Calculations on the (100) surface of BaAu4As2 [C2/m] (4.0 Å film) with DFT (r2SCAN) yield a DOS within ~0.2 eV of EF of 0.414 states/eV per atom. With r²SCAN+D3(BJ), we obtain for a neutral Br vacancy (1-fold site) in VS2N3Br2 [P-1] (32-atom cell) a total magnetization of the cell of 1 Bohr magnetons. With DFT-PBEsol, we obtain for a film with its surfaces parallel to the (101) planes of Mg3AuAg2 (slab thickness ca. 9 Å, Miller indices {310} in the underlying cubic lattice, Li substitution at the outermost Ag positions) an average nearest-neighbor distance of 2.758 Å, a height difference Δz between the highest and lowest atoms of 8.882 Å and a distance from a substituent to the closest unsubstituted atom of the slab of 2.646 Å. With PBEsol+D3(BJ), we obtain for a neutral Al vacancy defect (site 1 of 5) in Ga2Al5P4As3 [No. 160] (42-atom supercell) (remark: doubtful: the moment doesn't fit the electron count, so bands are partly filled on this k-mesh) a total magnetization of the cell of 1.271 Bohr magnetons and a maximum atom-resolved spin moment of 0.147 Bohr magnetons. Calculations on ZnGeTe [No. 156] with DFT (LDA) yield a cell volume per atom of 21 A^3/atom. Calculations on substitutional Ti on the Al site (6-fold site) in mullite-type Bi2Al4O9 (substituted fraction x = 1/8) with DFT-PBEsol (remark: doubtful) yield a total magnetization of the cell of 0.391 Bohr magnetons and a maximum atom-resolved spin moment of 0.233 Bohr magnetons. Calculations on Ce substituting for La (19-fold site) in La2Ti2SiO9 [C2/m] (1 in 4) with DFT (r2SCAN) yield a total magnetization of the cell of 1 Bohr magnetons and a maximum atom-resolved spin moment of 0.703 Bohr magnetons. Calculations on a neutral Ir vacancy (site 1 of 2) in Ir3B2 [Fdd2] (30-atom cell) with r²SCAN+SOC yield a DOS within ~0.4 eV of EF of 0.506 states/eV per atom. Calculations on MgHfSb [No. 129] with DFT (r2SCAN) yield an E_f of -0.5 eV/atom. Calculations on Ni5Co5Cu [No. 8] with hybrid DFT (HSE06) (remark: doubtful: it includes the strain energy of another functional's geometry) yield an E_mix (ref. Ni5Cu6 and Ni5Co6, both C2/m) of 7.802 meV per atom. Calculations on a MoRh2Al(110) slab [No. 123] (film thickness 4.0 Å) with hybrid DFT (HSE06) (remark: doubtful: it includes the strain energy of another functional's geometry) yield a surface energy σ of 2.6 J m-2. Calculations on an ultrathin sheet of SrO4Cl2 with DFT (r2SCAN) yield an E_vac − E_CBM of 1.6 eV. Calculations on the (100) surface of YCo2AlC [Cmcm] (5.7 Å film) with hybrid DFT (HSE06) (remark: doubtful: it includes the strain energy of another functional's geometry) yield a surface energy σ of 2.3 J m-2. With r²SCAN+D3(BJ)-ATM, we obtain for an InBiO4(010) slab [No. 65] (film thickness 10.6 Å) an ionization potential (IP) of 7.7 eV. Calculations on the (311) surface of Cu3Ge [Pm-3m] (4.4 Å film) with GAM yield a theoretical Eg of 0.0 eV. With DFT-PBEsol, we obtain for substitutional Pt on the Ag site in MgIrAgIn [No. 216] (substituted fraction x = 1/8) (remark: doubtful) a substitution energy of -1.0 eV. Calculations on a neutral Ag vacancy (site 3 of 4) in Au4Ag7Sb [C2/m] (36-atom cell) with DFT-PBEsol yield a DOS within ~0.4 eV of EF of 0.270 states/eV per atom. With hybrid DFT (HSE06), we obtain for Mn4SnO8 [No. 12] (remark: not the ground state) a theoretical largest gap near EF of 2.908 eV, a theoretical E_LUMO − E_HOMO of 2.908 eV and a maximum atom-resolved spin moment of 3.521 Bohr magnetons. With DFT-PBEsol, we obtain for Ca3MnCo2Ru3P6 [No. 22] a Co–neighbour distance averaged over the 4 closest atoms of 2.290 Å. With optB86b-vdW, we obtain for a neutral In antisite on the Hf site in MgIn2HfO6 [No. 146] (40-atom supercell) a total magnetization of the cell of 0.992 Bohr magnetons and a maximum atom-resolved spin moment of 0.100 Bohr magnetons. With DFT-PBEsol, we obtain for substitutional Ge on the Si site (next to 1 Ir, 4 Ni and 4 Pd) in IrPdNi2Si2 [No. 99] (substituted fraction x = 1/8) a DOS within ~0.4 eV of EF of 0.410 states/eV per atom. Calculations on substitutional Br on the Cl site in Tl2ReCl6 [No. 225] (substituted fraction x = 1/24) with DFT (r2SCAN) (remark: not the ground state) yield a theoretical largest gap near EF of 1.566 eV and a theoretical E_LUMO − E_HOMO of 1.566 eV. With DFT (r2SCAN), we obtain for SmNbO4 [C2/c] (remark: doubtful: it includes the strain energy of another functional's geometry) an E_f of -3.4 eV/atom. With DFT (r2SCAN), we obtain for a neutral Al antisite on the La site in LaY2AlC [No. 123] (40-site supercell, all Δμ = 0 relative to the elemental phases) a formation enthalpy of 1.3 eV. With PET-MAD-S 1.6 (machine-learned potential), we obtain for a neutral Nb vacancy defect in TaNbPd [No. 129] (24-site supercell, all Δμ = 0 relative to the elemental phases) a formation enthalpy of 2.8 eV. With DFT (r2SCAN), we obtain for ZrIr2 [Fd-3m] a DOS within ~0.4 eV of EF of 0.921 states/eV per atom. With DFT (r2SCAN), we obtain for a Sr2OTe(110) slab [No. 63] (film thickness 16.2 Å) a surface energy σ of 0.7 J m-2. Calculations on substitutional Ti on the Fe site in epsilon-iron monosilicide [No. 198] (dopant: Ti, 25%) with PBEsol+DMFT yield a largest lasting magnetic moment of any d shell in the paramagnetic regime of 0.246 Bohr magnetons and a largest equal-time local magnetic moment of any d shell of 1.674 Bohr magnetons. Calculations on a neutral Si vacancy in Zr2MoSi2 [P4/mbm] (30-atom cell) with MS-PBEl yield a DOS within ~0.4 eV of EF of 0.463 states/eV per atom. With DFT-PBEsol, we obtain for a film with its surfaces parallel to the (110) planes of Ca2YZn3 (approx. thickness 8 Å, Ba instead of the outermost Ca) (remark: doubtful) a DOS within ~0.2 eV of EF of 0.845 states/eV per atom. With DFT-PBEsol, we obtain for Cd4MgZn3S2Te6 [Cm] a hole conductivity effective mass (directional harmonic mean) of 0.206 mₑ and an E_mix (ref. Cd2Zn2STe3 and Cd2Mg2STe3, both P3m1) of -22.32 meV per atom. Calculations on a RbLiZnO2(110) slab [No. 12] (film thickness 12.7 Å) with HSE03 yield an E_vac − E_CBM of 1.3 eV.